Simulation summary

Sn₂Au₂LaBa (112̄0) surface [P3̄m1, no. 164], 9.6 Å thin film
functional: HSE06 hybrid DFT
remark: doubtful: it includes the strain energy of another functional's geometry
surface energy: 0.8 J/m²

Mn3Ni2 [P4/mmm], (101) surface, 10.8 Å film
functional: HSE06 hybrid DFT
remark: doubtful: it includes the strain energy of another functional's geometry
surface energy: 1.6 J/m²

monoclinic wolframite NbScO₄ (010) surface, 17.0 Å thin film
functional: DFT-LDA
remark: doubtful: it includes the strain energy of another functional's geometry
surface energy: 1.1 J/m²

Cu₇Ag (100) surface [I4/mmm, no. 139], 3.7 Å thin film
functional: HSE06 hybrid DFT
remark: doubtful: it includes the strain energy of another functional's geometry
surface energy: 1.3 J/m²